Relaxed structures from a DFT study of the ligand transfer O* + SOF2 → O-SOF* + F*, which hands F to a top Zn atom (originally bonded to 3 O) on bare wurtzite ZnO(10-10)

They can include metastable forms and reference structures, such as a clean host or a free molecule. Learned potentials proposed many of the starting structures, and made any amorphous part.

A slab (F2O65SZn64), relaxed in r2SCAN+rVV10 with the first 64 atoms held:
132
Lattice="12.232 0 0 -5.4269 10.9622 0 0 0 25" pbc="T T F"
O 2.527 0.332 6
O 8.643 0.332 6
O 4.228 3.072 6
O 10.344 3.072 6
O -0.187 5.813 6
O 5.929 5.813 6
O 1.514 8.554 6
O 7.63 8.554 6
Zn 0.992 1.289 6.344
Zn 7.108 1.289 6.344
Zn 2.693 4.03 6.344
Zn 8.809 4.03 6.344
Zn -1.722 6.77 6.344
Zn 4.394 6.77 6.344
Zn -0.02 9.511 6.344
Zn 6.096 9.511 6.344
Zn 3.892 1.382 6.815
Zn 10.008 1.382 6.815
Zn -0.522 4.123 6.815
Zn 5.593 4.123 6.815
Zn 1.179 6.863 6.815
Zn 7.295 6.863 6.815
Zn -3.236 9.604 6.815
Zn 2.88 9.604 6.815
O 5.562 0.35 6.964
O 11.678 0.35 6.964
O 1.147 3.091 6.964
O 7.263 3.091 6.964
O 2.848 5.832 6.964
O 8.964 5.832 6.964
O -1.566 8.572 6.964
O 4.55 8.572 6.964
O 3.349 1.715 8.765
O 9.465 1.715 8.765
O -1.066 4.455 8.765
O 5.05 4.455 8.765
O 0.635 7.196 8.765
O 6.751 7.196 8.765
O -3.779 9.936 8.765
O 2.336 9.936 8.765
Zn 6.102 0.01 8.878
Zn 12.218 0.01 8.878
Zn 1.687 2.75 8.878
Zn 7.803 2.75 8.878
Zn 3.389 5.491 8.878
Zn 9.505 5.491 8.878
Zn -1.026 8.231 8.878
Zn 5.09 8.231 8.878
Zn 3.021 0.02 9.675
Zn 9.136 0.02 9.675
Zn 4.722 2.76 9.675
Zn 10.838 2.76 9.675
Zn 0.307 5.501 9.675
Zn 6.423 5.501 9.675
Zn 2.008 8.242 9.675
Zn 8.124 8.242 9.675
O 0.285 1.722 9.758
O 6.401 1.722 9.758
O 1.986 4.463 9.758
O 8.102 4.463 9.758
O -2.428 7.203 9.758
O 3.688 7.203 9.758
O -0.727 9.944 9.758
O 5.389 9.944 9.758
O 8.604 0.337 11.564
O 2.489 0.353 11.558
Zn 0.809 1.396 11.641
Zn 6.936 1.388 11.642
O 4.194 3.091 11.558
O 10.307 3.091 11.561
Zn 2.514 4.134 11.64
Zn 8.63 4.137 11.647
O -0.212 5.838 11.564
O 5.899 5.828 11.558
Zn -1.893 6.865 11.636
Zn 4.22 6.872 11.64
O 1.481 8.571 11.554
O 7.592 8.569 11.557
Zn -0.186 9.611 11.629
Zn 5.912 9.615 11.641
Zn 3.893 1.383 12.431
Zn 10.002 1.375 12.44
Zn -0.522 4.125 12.44
Zn 5.593 4.121 12.443
Zn 7.292 6.86 12.444
Zn -3.247 9.603 12.427
O 2.852 5.821 12.545
Zn 1.201 6.87 12.464
O -1.576 8.578 12.54
O 4.551 8.564 12.546
Zn 2.877 9.579 12.47
O 5.55 0.341 12.557
O 11.673 0.347 12.551
O 1.141 3.087 12.552
O 7.257 3.084 12.556
O 8.963 5.834 12.563
O 5.041 4.468 14.35
O 0.644 7.197 14.35
O 3.364 1.704 14.353
O 9.47 1.713 14.357
O -1.06 4.454 14.357
O 6.738 7.202 14.352
Zn -1.03 8.196 14.433
O -3.766 9.926 14.351
O 2.338 9.926 14.356
Zn 6.128 0.021 14.473
Zn 12.212 0.002 14.495
Zn 1.69 2.749 14.495
Zn 7.804 2.753 14.508
Zn 3.372 5.526 14.501
Zn 9.508 5.495 14.516
Zn 5.046 8.23 14.503
Zn -1.207 2.645 14.966
Zn 4.897 2.673 14.972
Zn 0.497 5.397 14.961
Zn 6.59 5.398 14.971
Zn -3.947 8.121 14.971
Zn -2.237 10.876 14.953
Zn 3.879 10.866 14.973
Zn 2.1 8.184 15.232
O 0.331 1.689 15.312
O 6.425 1.701 15.314
O 2.028 4.433 15.311
O 8.131 4.449 15.319
O -2.389 7.199 15.332
O 3.683 7.202 15.317
O -0.686 9.902 15.328
O 5.424 9.918 15.314
O 1.175 8.751 17.001
S -0.116 9.227 17.48
F 0.073 10.791 17.691
F 0.067 8.958 19.067

A slab (F2O65SZn64), relaxed in r2SCAN+rVV10 with the first 64 atoms held:
132
Lattice="12.232 0 0 -5.4269 10.9622 0 0 0 25" pbc="T T F"
O 2.527 0.332 6
O 8.643 0.332 6
O 4.228 3.072 6
O 10.344 3.072 6
O -0.187 5.813 6
O 5.929 5.813 6
O 1.514 8.554 6
O 7.63 8.554 6
Zn 0.992 1.289 6.344
Zn 7.108 1.289 6.344
Zn 2.693 4.03 6.344
Zn 8.809 4.03 6.344
Zn -1.722 6.77 6.344
Zn 4.394 6.77 6.344
Zn -0.02 9.511 6.344
Zn 6.096 9.511 6.344
Zn 3.892 1.382 6.815
Zn 10.008 1.382 6.815
Zn -0.522 4.123 6.815
Zn 5.593 4.123 6.815
Zn 1.179 6.863 6.815
Zn 7.295 6.863 6.815
Zn -3.236 9.604 6.815
Zn 2.88 9.604 6.815
O 5.562 0.35 6.964
O 11.678 0.35 6.964
O 1.147 3.091 6.964
O 7.263 3.091 6.964
O 2.848 5.832 6.964
O 8.964 5.832 6.964
O -1.566 8.572 6.964
O 4.55 8.572 6.964
O 3.349 1.715 8.765
O 9.465 1.715 8.765
O -1.066 4.455 8.765
O 5.05 4.455 8.765
O 0.635 7.196 8.765
O 6.751 7.196 8.765
O -3.779 9.936 8.765
O 2.336 9.936 8.765
Zn 6.102 0.01 8.878
Zn 12.218 0.01 8.878
Zn 1.687 2.75 8.878
Zn 7.803 2.75 8.878
Zn 3.389 5.491 8.878
Zn 9.505 5.491 8.878
Zn -1.026 8.231 8.878
Zn 5.09 8.231 8.878
Zn 3.021 0.02 9.675
Zn 9.136 0.02 9.675
Zn 4.722 2.76 9.675
Zn 10.838 2.76 9.675
Zn 0.307 5.501 9.675
Zn 6.423 5.501 9.675
Zn 2.008 8.242 9.675
Zn 8.124 8.242 9.675
O 0.285 1.722 9.758
O 6.401 1.722 9.758
O 1.986 4.463 9.758
O 8.102 4.463 9.758
O -2.428 7.203 9.758
O 3.688 7.203 9.758
O -0.727 9.944 9.758
O 5.389 9.944 9.758
O 2.494 0.347 11.559
O 8.604 0.349 11.559
Zn 0.818 1.39 11.641
Zn 6.926 1.391 11.646
O 4.197 3.089 11.561
O 10.305 3.092 11.558
Zn 2.518 4.13 11.641
Zn 8.626 4.133 11.642
O -0.219 5.829 11.56
O 5.906 5.835 11.564
Zn -1.897 6.866 11.633
Zn 4.225 6.871 11.639
O 1.48 8.573 11.559
O 7.591 8.57 11.555
Zn -0.192 9.621 11.635
Zn 5.917 9.614 11.642
Zn 3.892 1.376 12.442
Zn 10.006 1.379 12.439
Zn -0.522 4.114 12.437
Zn 5.597 4.123 12.441
Zn 1.189 6.856 12.432
Zn -3.245 9.594 12.446
Zn 2.881 9.6 12.443
O 11.67 0.35 12.547
Zn 7.301 6.873 12.465
O -1.572 8.568 12.532
O 5.556 0.343 12.565
O 1.144 3.086 12.552
O 7.258 3.085 12.557
O 2.85 5.825 12.55
O 8.963 5.829 12.553
O 4.544 8.566 12.553
O -1.07 4.458 14.349
O 0.636 7.201 14.344
O -3.77 9.94 14.338
O 3.354 1.717 14.356
O 9.466 1.71 14.353
O 5.056 4.454 14.356
O 6.767 7.194 14.37
Zn -1.027 8.252 14.438
O 2.336 9.936 14.357
Zn 6.089 0.001 14.518
Zn 12.222 0.017 14.493
Zn 7.797 2.744 14.507
Zn 1.684 2.751 14.501
Zn 3.387 5.487 14.5
Zn 9.484 5.485 14.481
Zn 5.088 8.221 14.498
Zn -1.223 2.655 14.973
Zn 4.902 2.653 14.975
Zn 0.481 5.395 14.954
Zn 6.597 5.395 14.987
Zn 2.187 8.13 14.969
Zn -2.241 10.881 14.981
Zn 3.893 10.867 14.969
Zn -4.036 8.214 15.15
O 0.317 1.705 15.315
O 6.433 1.692 15.327
O 2.015 4.444 15.314
O 8.136 4.436 15.318
O -2.387 7.191 15.287
O 3.721 7.176 15.318
O -0.711 9.908 15.337
O 5.434 9.915 15.302
O -3.714 8.339 17.208
S -2.44 7.666 17.499
F -2.797 6.121 17.648
F -2.432 7.85 19.109

A slab (F2O65SZn64), relaxed in r2SCAN+rVV10 with the first 64 atoms held:
132
Lattice="12.232 0 0 -5.4269 10.9622 0 0 0 25" pbc="T T F"
O 2.527 0.332 6
O 8.643 0.332 6
O 4.228 3.072 6
O 10.344 3.072 6
O -0.187 5.813 6
O 5.929 5.813 6
O 1.514 8.554 6
O 7.63 8.554 6
Zn 0.992 1.289 6.344
Zn 7.108 1.289 6.344
Zn 2.693 4.03 6.344
Zn 8.809 4.03 6.344
Zn -1.722 6.77 6.344
Zn 4.394 6.77 6.344
Zn -0.02 9.511 6.344
Zn 6.096 9.511 6.344
Zn 3.892 1.382 6.815
Zn 10.008 1.382 6.815
Zn -0.522 4.123 6.815
Zn 5.593 4.123 6.815
Zn 1.179 6.863 6.815
Zn 7.295 6.863 6.815
Zn -3.236 9.604 6.815
Zn 2.88 9.604 6.815
O 5.562 0.35 6.964
O 11.678 0.35 6.964
O 1.147 3.091 6.964
O 7.263 3.091 6.964
O 2.848 5.832 6.964
O 8.964 5.832 6.964
O -1.566 8.572 6.964
O 4.55 8.572 6.964
O 3.349 1.715 8.765
O 9.465 1.715 8.765
O -1.066 4.455 8.765
O 5.05 4.455 8.765
O 0.635 7.196 8.765
O 6.751 7.196 8.765
O -3.779 9.936 8.765
O 2.336 9.936 8.765
Zn 6.102 0.01 8.878
Zn 12.218 0.01 8.878
Zn 1.687 2.75 8.878
Zn 7.803 2.75 8.878
Zn 3.389 5.491 8.878
Zn 9.505 5.491 8.878
Zn -1.026 8.231 8.878
Zn 5.09 8.231 8.878
Zn 3.021 0.02 9.675
Zn 9.136 0.02 9.675
Zn 4.722 2.76 9.675
Zn 10.838 2.76 9.675
Zn 0.307 5.501 9.675
Zn 6.423 5.501 9.675
Zn 2.008 8.242 9.675
Zn 8.124 8.242 9.675
O 0.285 1.722 9.758
O 6.401 1.722 9.758
O 1.986 4.463 9.758
O 8.102 4.463 9.758
O -2.428 7.203 9.758
O 3.688 7.203 9.758
O -0.727 9.944 9.758
O 5.389 9.944 9.758
O 2.493 0.348 11.557
O 8.601 0.348 11.555
Zn 0.829 1.396 11.631
Zn 6.923 1.395 11.641
O 4.19 3.078 11.565
O 10.307 3.098 11.556
Zn 2.518 4.127 11.645
Zn 8.627 4.139 11.642
O -0.22 5.828 11.558
O 5.895 5.834 11.562
Zn -1.9 6.871 11.64
Zn 4.217 6.876 11.647
O 1.484 8.57 11.559
O 7.604 8.575 11.561
Zn -0.195 9.614 11.641
Zn 5.923 9.6 11.631
Zn 9.994 1.386 12.422
Zn -0.518 4.118 12.436
Zn 5.588 4.118 12.438
Zn 1.18 6.858 12.437
Zn 7.296 6.867 12.447
Zn 2.882 9.6 12.439
O 11.662 0.355 12.52
Zn 3.886 1.363 12.469
O -1.562 8.561 12.545
Zn -3.218 9.603 12.458
O 5.56 0.345 12.551
O 1.143 3.081 12.567
O 7.257 3.089 12.552
O 2.845 5.824 12.558
O 8.958 5.829 12.555
O 4.551 8.572 12.566
O 9.471 1.71 14.341
O 0.636 7.195 14.347
O -3.77 9.939 14.347
Zn 12.218 0.006 14.405
O 3.351 1.697 14.371
O -1.06 4.451 14.35
O 5.053 4.454 14.355
O 6.758 7.199 14.362
O 2.345 9.94 14.352
Zn 6.087 0.009 14.498
Zn 1.692 2.735 14.515
Zn 7.799 2.749 14.497
Zn 3.385 5.491 14.511
Zn 9.503 5.495 14.5
Zn -1.037 8.243 14.495
Zn 5.096 8.239 14.519
Zn 4.896 2.646 14.968
Zn -1.218 2.652 14.952
Zn 0.486 5.396 14.965
Zn 6.605 5.39 14.965
Zn -3.929 8.142 14.999
Zn 2.178 8.136 14.965
Zn 3.893 10.87 14.961
Zn -2.262 10.891 15.151
O 0.305 1.674 15.327
O 6.439 1.698 15.317
O 2.015 4.433 15.326
O 8.142 4.436 15.318
O -2.388 7.178 15.319
O 3.72 7.189 15.322
O -0.688 9.917 15.314
O 5.45 9.945 15.333
O 2.213 0.198 17.098
F 7.65 9.19 17.29
S -4.557 10.8 17.477
F -4.478 10.692 19.063

A slab (F2O65SZn64), relaxed in r2SCAN+rVV10 with the first 64 atoms held:
132
Lattice="12.232 0 0 -5.4269 10.9622 0 0 0 25" pbc="T T F"
O 2.527 0.332 6
O 8.643 0.332 6
O 4.228 3.072 6
O 10.344 3.072 6
O -0.187 5.813 6
O 5.929 5.813 6
O 1.514 8.554 6
O 7.63 8.554 6
Zn 0.992 1.289 6.344
Zn 7.108 1.289 6.344
Zn 2.693 4.03 6.344
Zn 8.809 4.03 6.344
Zn -1.722 6.77 6.344
Zn 4.394 6.77 6.344
Zn -0.02 9.511 6.344
Zn 6.096 9.511 6.344
Zn 3.892 1.382 6.815
Zn 10.008 1.382 6.815
Zn -0.522 4.123 6.815
Zn 5.593 4.123 6.815
Zn 1.179 6.863 6.815
Zn 7.295 6.863 6.815
Zn -3.236 9.604 6.815
Zn 2.88 9.604 6.815
O 5.562 0.35 6.964
O 11.678 0.35 6.964
O 1.147 3.091 6.964
O 7.263 3.091 6.964
O 2.848 5.832 6.964
O 8.964 5.832 6.964
O -1.566 8.572 6.964
O 4.55 8.572 6.964
O 3.349 1.715 8.765
O 9.465 1.715 8.765
O -1.066 4.455 8.765
O 5.05 4.455 8.765
O 0.635 7.196 8.765
O 6.751 7.196 8.765
O -3.779 9.936 8.765
O 2.336 9.936 8.765
Zn 6.102 0.01 8.878
Zn 12.218 0.01 8.878
Zn 1.687 2.75 8.878
Zn 7.803 2.75 8.878
Zn 3.389 5.491 8.878
Zn 9.505 5.491 8.878
Zn -1.026 8.231 8.878
Zn 5.09 8.231 8.878
Zn 3.021 0.02 9.675
Zn 9.136 0.02 9.675
Zn 4.722 2.76 9.675
Zn 10.838 2.76 9.675
Zn 0.307 5.501 9.675
Zn 6.423 5.501 9.675
Zn 2.008 8.242 9.675
Zn 8.124 8.242 9.675
O 0.285 1.722 9.758
O 6.401 1.722 9.758
O 1.986 4.463 9.758
O 8.102 4.463 9.758
O -2.428 7.203 9.758
O 3.688 7.203 9.758
O -0.727 9.944 9.758
O 5.389 9.944 9.758
O 2.512 0.369 11.535
O 7.568 8.558 11.537
O 8.578 0.355 11.553
Zn 0.84 1.401 11.623
O 4.214 3.034 11.601
O 10.311 3.134 11.564
Zn 2.542 4.095 11.64
Zn 8.619 4.152 11.642
O -0.204 5.812 11.555
O 5.935 5.831 11.6
Zn -1.874 6.83 11.603
Zn 4.235 6.848 11.622
O 1.487 8.554 11.57
Zn -0.166 9.633 11.617
Zn 5.917 9.622 11.63
Zn 6.891 1.401 11.657
Zn 9.95 1.427 12.424
Zn -3.233 9.592 12.373
O 11.616 0.396 12.462
Zn -0.477 4.114 12.481
Zn 5.592 4.11 12.477
O 2.874 5.801 12.539
Zn 1.206 6.816 12.453
Zn 7.295 6.917 12.536
O -1.57 8.547 12.471
O 4.532 8.566 12.521
Zn 2.861 9.616 12.454
O 5.561 0.325 12.6
Zn 3.857 1.331 12.573
O 1.17 3.067 12.575
O 7.276 3.087 12.575
O 8.958 5.867 12.566
O -3.798 10.008 14.146
Zn 0.041 0.173 14.32
O -1.081 4.505 14.346
O 0.616 7.197 14.321
Zn -0.935 8.378 14.282
O 9.48 1.657 14.382
O 5.04 4.44 14.396
Zn 9.448 5.432 14.412
Zn 5.032 8.14 14.402
O 2.411 9.953 14.403
O 3.306 1.605 14.493
Zn 7.799 2.711 14.529
Zn 3.34 5.464 14.503
O 6.816 7.222 14.48
Zn 6.104 0.008 14.567
Zn 1.694 2.757 14.553
Zn 4.834 2.618 15.013
Zn -1.263 2.721 14.983
Zn 6.572 5.396 15.03
Zn 2.145 8.133 14.966
Zn 4.055 10.787 14.964
O 5.649 9.815 15.209
O 0.261 1.749 15.331
O 6.412 1.714 15.346
O 8.131 4.436 15.314
O 1.955 4.472 15.318
Zn 0.381 5.464 15.275
O 3.69 7.172 15.306
O -0.703 9.903 15.341
Zn -2.408 10.733 15.311
O -2.31 7.207 15.427
Zn 7.596 8.745 15.385
F -3.542 9.608 16.688
O -0.622 6.221 16.889
S -1.77 7.156 16.878
F -2.954 6.25 17.503

A slab (F2O65SZn64), relaxed in r2SCAN+rVV10 with the first 64 atoms held:
132
Lattice="12.232 0 0 -5.4269 10.9622 0 0 0 25" pbc="T T F"
O 2.527 0.332 6
O 8.643 0.332 6
O 4.228 3.072 6
O 10.344 3.072 6
O -0.187 5.813 6
O 5.929 5.813 6
O 1.514 8.554 6
O 7.63 8.554 6
Zn 0.992 1.289 6.344
Zn 7.108 1.289 6.344
Zn 2.693 4.03 6.344
Zn 8.809 4.03 6.344
Zn -1.722 6.77 6.344
Zn 4.394 6.77 6.344
Zn -0.02 9.511 6.344
Zn 6.096 9.511 6.344
Zn 3.892 1.382 6.815
Zn 10.008 1.382 6.815
Zn -0.522 4.123 6.815
Zn 5.593 4.123 6.815
Zn 1.179 6.863 6.815
Zn 7.295 6.863 6.815
Zn -3.236 9.604 6.815
Zn 2.88 9.604 6.815
O 5.562 0.35 6.964
O 11.678 0.35 6.964
O 1.147 3.091 6.964
O 7.263 3.091 6.964
O 2.848 5.832 6.964
O 8.964 5.832 6.964
O -1.566 8.572 6.964
O 4.55 8.572 6.964
O 3.349 1.715 8.765
O 9.465 1.715 8.765
O -1.066 4.455 8.765
O 5.05 4.455 8.765
O 0.635 7.196 8.765
O 6.751 7.196 8.765
O -3.779 9.936 8.765
O 2.336 9.936 8.765
Zn 6.102 0.01 8.878
Zn 12.218 0.01 8.878
Zn 1.687 2.75 8.878
Zn 7.803 2.75 8.878
Zn 3.389 5.491 8.878
Zn 9.505 5.491 8.878
Zn -1.026 8.231 8.878
Zn 5.09 8.231 8.878
Zn 3.021 0.02 9.675
Zn 9.136 0.02 9.675
Zn 4.722 2.76 9.675
Zn 10.838 2.76 9.675
Zn 0.307 5.501 9.675
Zn 6.423 5.501 9.675
Zn 2.008 8.242 9.675
Zn 8.124 8.242 9.675
O 0.285 1.722 9.758
O 6.401 1.722 9.758
O 1.986 4.463 9.758
O 8.102 4.463 9.758
O -2.428 7.203 9.758
O 3.688 7.203 9.758
O -0.727 9.944 9.758
O 5.389 9.944 9.758
O 5.871 5.824 11.537
O 7.62 8.578 11.538
O 2.515 0.298 11.6
O 8.603 0.389 11.556
Zn 0.845 1.36 11.64
Zn 6.916 1.408 11.633
O 4.227 3.093 11.599
O 10.329 3.075 11.554
Zn 2.525 4.107 11.624
Zn 8.663 4.1 11.604
O -0.221 5.806 11.577
Zn -1.88 6.884 11.631
Zn 4.217 6.884 11.629
O 1.449 8.576 11.554
Zn 5.95 9.61 11.619
Zn -0.23 9.633 11.655
Zn 10.065 1.36 12.448
Zn 7.313 6.839 12.385
Zn 2.818 9.649 12.426
Zn 3.891 1.371 12.478
O 1.164 3.065 12.546
O 7.243 3.134 12.541
Zn -0.511 4.079 12.481
Zn 5.581 4.187 12.531
O 2.83 5.827 12.518
O 8.97 5.79 12.519
Zn 1.154 6.873 12.451
O 4.484 8.621 12.461
O 11.709 0.317 12.564
O 5.581 0.354 12.587
O -1.562 8.556 12.578
Zn -3.269 9.554 12.569
O 6.719 7.267 14.146
O 9.451 1.744 14.296
Zn 7.749 2.658 14.35
Zn 5.138 8.398 14.317
O 3.344 1.705 14.399
O -1.095 4.434 14.368
Zn 3.321 5.402 14.4
Zn -2.657 5.605 14.368
O 0.706 7.212 14.4
O 2.348 9.883 14.386
Zn -0.006 0.013 14.542
Zn 1.64 2.728 14.508
O 5.11 4.485 14.479
Zn -1.017 8.253 14.539
O -3.823 9.833 14.484
Zn 0.678 10.953 14.546
Zn 4.877 2.659 15.025
Zn 0.432 5.398 14.98
Zn 2.345 8.049 14.964
Zn -2.299 10.841 15.012
Zn 3.846 10.939 14.977
O 3.939 7.077 15.21
O 0.264 1.721 15.316
O 6.449 1.72 15.345
Zn -1.328 2.683 15.277
O 1.982 4.438 15.309
O -2.412 7.209 15.284
Zn 8.108 7.998 15.308
O -0.712 9.951 15.345
O 5.369 9.969 15.332
Zn 5.874 6.015 15.391
O 8.24 4.38 15.49
F 6.979 6.863 16.687
O 9.687 3 16.893
S 8.594 3.996 16.944
F 9.391 5.32 17.365

A slab (F2O65SZn64), relaxed in r2SCAN+rVV10 with the first 64 atoms held:
132
Lattice="12.232 0 0 -5.4269 10.9622 0 0 0 25" pbc="T T F"
O 2.527 0.332 6
O 8.643 0.332 6
O 4.228 3.072 6
O 10.344 3.072 6
O -0.187 5.813 6
O 5.929 5.813 6
O 1.514 8.554 6
O 7.63 8.554 6
Zn 0.992 1.289 6.344
Zn 7.108 1.289 6.344
Zn 2.693 4.03 6.344
Zn 8.809 4.03 6.344
Zn -1.722 6.77 6.344
Zn 4.394 6.77 6.344
Zn -0.02 9.511 6.344
Zn 6.096 9.511 6.344
Zn 3.892 1.382 6.815
Zn 10.008 1.382 6.815
Zn -0.522 4.123 6.815
Zn 5.593 4.123 6.815
Zn 1.179 6.863 6.815
Zn 7.295 6.863 6.815
Zn -3.236 9.604 6.815
Zn 2.88 9.604 6.815
O 5.562 0.35 6.964
O 11.678 0.35 6.964
O 1.147 3.091 6.964
O 7.263 3.091 6.964
O 2.848 5.832 6.964
O 8.964 5.832 6.964
O -1.566 8.572 6.964
O 4.55 8.572 6.964
O 3.349 1.715 8.765
O 9.465 1.715 8.765
O -1.066 4.455 8.765
O 5.05 4.455 8.765
O 0.635 7.196 8.765
O 6.751 7.196 8.765
O -3.779 9.936 8.765
O 2.336 9.936 8.765
Zn 6.102 0.01 8.878
Zn 12.218 0.01 8.878
Zn 1.687 2.75 8.878
Zn 7.803 2.75 8.878
Zn 3.389 5.491 8.878
Zn 9.505 5.491 8.878
Zn -1.026 8.231 8.878
Zn 5.09 8.231 8.878
Zn 3.021 0.02 9.675
Zn 9.136 0.02 9.675
Zn 4.722 2.76 9.675
Zn 10.838 2.76 9.675
Zn 0.307 5.501 9.675
Zn 6.423 5.501 9.675
Zn 2.008 8.242 9.675
Zn 8.124 8.242 9.675
O 0.285 1.722 9.758
O 6.401 1.722 9.758
O 1.986 4.463 9.758
O 8.102 4.463 9.758
O -2.428 7.203 9.758
O 3.688 7.203 9.758
O -0.727 9.944 9.758
O 5.389 9.944 9.758
O 2.508 0.356 11.536
O 7.582 8.573 11.534
O 8.614 0.35 11.564
Zn 0.837 1.364 11.618
Zn 6.92 1.366 11.621
O 4.17 3.056 11.596
O 10.296 3.115 11.552
Zn 2.504 4.122 11.64
Zn 8.619 4.153 11.627
O -0.193 5.79 11.575
O 5.913 5.859 11.588
Zn -1.859 6.853 11.61
O 1.52 8.561 11.57
Zn -0.157 9.616 11.638
Zn 5.916 9.608 11.627
Zn 4.22 6.888 11.652
Zn 5.545 4.147 12.44
Zn -3.162 9.551 12.37
O 11.638 0.381 12.51
Zn 3.865 1.33 12.536
Zn 9.987 1.428 12.466
O 7.215 3.104 12.479
Zn -0.55 4.091 12.502
O 8.933 5.863 12.495
Zn 1.189 6.851 12.459
Zn 7.276 6.938 12.536
O -1.507 8.529 12.515
Zn 2.91 9.603 12.468
O 5.559 0.35 12.559
O 1.124 3.054 12.577
O 2.866 5.806 12.572
O 4.582 8.563 12.608
O -3.786 9.945 14.13
O 9.409 1.728 14.336
Zn 7.646 2.659 14.343
Zn 6.759 10.783 14.303
Zn 1.728 2.806 14.429
O -1.071 4.512 14.374
O 5.15 4.454 14.418
Zn -2.702 5.715 14.361
O 0.642 7.211 14.361
O 2.326 9.959 14.364
Zn 6.044 0.008 14.522
O 3.274 1.636 14.46
Zn 3.444 5.495 14.522
O 6.871 7.201 14.511
Zn -1.044 8.275 14.498
Zn 5.151 8.196 14.577
Zn 4.794 2.642 15.014
Zn 0.485 5.418 14.998
Zn 6.765 5.352 14.994
Zn 2.19 8.153 14.972
Zn 3.869 10.905 14.978
O 8.354 4.318 15.203
O 6.366 1.718 15.338
O 2.032 4.445 15.307
O 3.723 7.192 15.334
O -2.412 7.256 15.346
O -0.742 9.954 15.303
O 5.412 9.955 15.338
Zn -2.427 10.785 15.315
O 0.357 1.57 15.428
Zn 10.098 3.237 15.359
Zn -3.924 8.389 15.364
F -3.596 9.886 16.668
S -0.11 1.555 16.887
O 10.898 2.402 16.96
F 1.009 2.55 17.49

A slab (F2O65SZn64), relaxed in r2SCAN+rVV10 with the first 64 atoms held:
132
Lattice="12.232 0 0 -5.4269 10.9622 0 0 0 25" pbc="T T F"
O 2.527 0.332 6
O 8.643 0.332 6
O 4.228 3.072 6
O 10.344 3.072 6
O -0.187 5.813 6
O 5.929 5.813 6
O 1.514 8.554 6
O 7.63 8.554 6
Zn 0.992 1.289 6.344
Zn 7.108 1.289 6.344
Zn 2.693 4.03 6.344
Zn 8.809 4.03 6.344
Zn -1.722 6.77 6.344
Zn 4.394 6.77 6.344
Zn -0.02 9.511 6.344
Zn 6.096 9.511 6.344
Zn 3.892 1.382 6.815
Zn 10.008 1.382 6.815
Zn -0.522 4.123 6.815
Zn 5.593 4.123 6.815
Zn 1.179 6.863 6.815
Zn 7.295 6.863 6.815
Zn -3.236 9.604 6.815
Zn 2.88 9.604 6.815
O 5.562 0.35 6.964
O 11.678 0.35 6.964
O 1.147 3.091 6.964
O 7.263 3.091 6.964
O 2.848 5.832 6.964
O 8.964 5.832 6.964
O -1.566 8.572 6.964
O 4.55 8.572 6.964
O 3.349 1.715 8.765
O 9.465 1.715 8.765
O -1.066 4.455 8.765
O 5.05 4.455 8.765
O 0.635 7.196 8.765
O 6.751 7.196 8.765
O -3.779 9.936 8.765
O 2.336 9.936 8.765
Zn 6.102 0.01 8.878
Zn 12.218 0.01 8.878
Zn 1.687 2.75 8.878
Zn 7.803 2.75 8.878
Zn 3.389 5.491 8.878
Zn 9.505 5.491 8.878
Zn -1.026 8.231 8.878
Zn 5.09 8.231 8.878
Zn 3.021 0.02 9.675
Zn 9.136 0.02 9.675
Zn 4.722 2.76 9.675
Zn 10.838 2.76 9.675
Zn 0.307 5.501 9.675
Zn 6.423 5.501 9.675
Zn 2.008 8.242 9.675
Zn 8.124 8.242 9.675
O 0.285 1.722 9.758
O 6.401 1.722 9.758
O 1.986 4.463 9.758
O 8.102 4.463 9.758
O -2.428 7.203 9.758
O 3.688 7.203 9.758
O -0.727 9.944 9.758
O 5.389 9.944 9.758
O 5.887 5.805 11.535
O 7.596 8.602 11.537
O 2.51 0.314 11.6
O 8.59 0.375 11.553
Zn 0.845 1.387 11.622
O 4.253 3.097 11.6
O 10.328 3.092 11.571
Zn 2.562 4.126 11.64
Zn 8.628 4.095 11.617
O -0.197 5.824 11.555
Zn 4.221 6.848 11.623
Zn -1.85 6.87 11.603
O 1.442 8.55 11.564
Zn -0.221 9.616 11.642
Zn 5.91 9.611 11.63
Zn 6.905 1.423 11.657
Zn 7.303 6.861 12.374
Zn 2.811 9.632 12.424
O 11.67 0.358 12.521
Zn 3.9 1.385 12.477
Zn 9.987 1.389 12.454
O 1.181 3.071 12.539
Zn -0.47 4.115 12.454
O 8.978 5.836 12.471
Zn 1.204 6.822 12.479
O 4.475 8.597 12.464
Zn -3.287 9.575 12.535
O 5.565 0.33 12.574
O 7.278 3.092 12.599
Zn 5.62 4.172 12.574
O 2.874 5.812 12.575
O -1.608 8.552 12.565
O 6.68 7.184 14.147
O -1.071 4.475 14.322
Zn 9.415 5.341 14.282
O 0.587 7.188 14.344
Zn 4.966 8.11 14.324
Zn 0.039 0.097 14.404
O 9.483 1.645 14.402
O 3.36 1.732 14.396
Zn -0.998 8.304 14.41
O 2.395 9.952 14.381
Zn 6.132 0.029 14.529
Zn 1.688 2.802 14.503
O 5.132 4.546 14.493
O -3.771 9.87 14.48
Zn 7.802 2.746 14.565
Zn 3.385 5.48 14.553
Zn -1.236 2.689 14.967
Zn 4.899 2.728 15.013
Zn 2.103 8.147 14.982
Zn 4.037 10.764 14.965
Zn -2.243 10.897 15.03
O 5.615 9.768 15.211
O 0.311 1.731 15.305
O 6.41 1.714 15.346
O 1.966 4.482 15.318
O 8.151 4.456 15.339
Zn 0.379 5.454 15.274
Zn 6.651 5.617 15.312
O 3.651 7.211 15.331
O -0.691 9.926 15.314
O -2.383 7.094 15.425
Zn 7.45 8.49 15.382
F 7.156 7.129 16.688
O -0.742 6.031 16.887
S -2.095 6.631 16.876
F -1.829 8.096 17.505
